Simulation summary

Calculations on Tl₄AgBr₃I₂ (C2/m) with PET-MAD-S 1.6 (machine-learned potential) (remark: without LO-TO splitting) yield a highest zone-center phonon frequency of 104 cm⁻¹.

Calculations on CuInSn (P4₂/mmc) with PET-OMat-S (machine-learned potential) yield a bulk modulus of 57 GPa.

With PBEsol, we obtain for Ag₂Cu₅Al (I4/mmm) a volume of 13.1 Å³ per atom.

Calculations on Rb2PdS2 (Immm) (+1% uniaxial strain along [100], other dimensions held) with PBE0+SOC yield a computed band gap of 2.94 eV.

Calculations on Zn2GeSiSbP3 (P1) with PBEsol yield a lowest optical phonon at the zone centre (negative if imaginary) of 77.55 cm⁻¹.

Calculations on Au₂AgZn (P4/mmm) with HISS yield a bulk modulus of 121 GPa.

With PET-OMat-S (machine-learned potential), we obtain for Li₂BeSiTe₄ (I4̄) a shear modulus (Hill average) of 14.96 GPa, a Young's modulus (Hill average) of 38.56 GPa, an elastic constant C11 of 45.54 GPa, an elastic constant C12 of 18.16 GPa, an elastic constant C13 of 26.17 GPa and an elastic constant C33 of 42.41 GPa.

With HISS, we obtain for Ta₂CuRuNi₂Ga₂ (C222) a density of states within about 0.2 eV of the Fermi level of 0.239 states/eV per atom.

With HISS, we obtain for InAlSb2 (Pmmn) (remark: doubtful: it relaxed to a cell whose proportions differ from the given one's by over 8%) a computed band gap of 0.00 eV.

Calculations on GaAl₃As₂PSb (Pm) with LDA (remark: doubtful: the gap is so narrow that the bands may be inverted) yield a hole mass (harmonic mean over directions) of 0.206 m_e.

With PBEsol, we obtain for BaSrAsI (R3m) (biaxially strained by +0.8% in the (112̄0) plane) a volume of 37.9 Å³ per atom.

With DD-r2SCANH, we obtain for delafossite LaCuO₂ (biaxially strained by -1.2% in the (0001) plane) a computed band gap of 4.64 eV.

With r2SCAN+rVV10, we obtain for TaWSe3Te (P3m1) a lowest optical phonon at the zone centre (negative if imaginary) of 19.61 cm⁻¹.

With PBEsol, we obtain for KLuTe2 (R-3m) a volume of 33.3 Å³ per atom.

Calculations on MgCdHg₂S₄ (I4̄2m) with PET-OMAD-S (machine-learned potential) yield a shear modulus (Hill average) of 16.51 GPa, a Young's modulus (Hill average) of 45.27 GPa, an elastic constant C11 of 71.30 GPa, an elastic constant C12 of 52.67 GPa, an elastic constant C13 of 52.13 GPa and an elastic constant C33 of 68.06 GPa.

Calculations on Mg₂Zn₂S₃Se (Pm) (+1.6% strain along the [010] axis, no transverse cell relaxation) with r2SCAN yield an energy relative to the unstrained cell of 1.743 meV/atom and a uniaxial stress, positive in tension of 1.571 GPa.

Calculations on Al₃NAs₂ (I4̄m2) (+1.5% strain along the [110] axis, no transverse cell relaxation) with mBEEF yield an energy relative to the unstrained cell of 2.076 meV/atom and a uniaxial stress, positive in tension of 2.627 GPa.

With PBEsol, we obtain for Sc₂ZrZnCu₂Al₃ (Amm2) a computed band gap of 0.00 eV.

With WC, we obtain for InGaV₂O₈ (C2/m) a hole mass (harmonic mean over directions) of 1.886 m_e.

With PBEsol, we obtain for AuBiOTe (P4/nmm) (cell parameters taken from AgBiOTe) a lowest optical phonon at the zone centre (negative if imaginary) of -32.71 cm⁻¹.

With MACE-MPA-0 (machine-learned potential), we obtain for La₃As₂S (P3̄m1) a bulk modulus of 69 GPa.

Calculations on Rb₂Li₂Cd₂SeS₃ (C2) with optB88-vdW (remark: doubtful: it includes the strain energy of another functional's geometry) yield a formation energy of -1.19 eV per atom.

Calculations on BaSrPdZn (R3m) with rev-vdW-DF2 (remark: doubtful) yield a mean Fermi velocity of 3.148 10⁵ m/s.

With SevenNet-0 (machine-learned potential), we obtain for KTl₂TaO₄ (Cm) a formation energy of -1.90 eV per atom.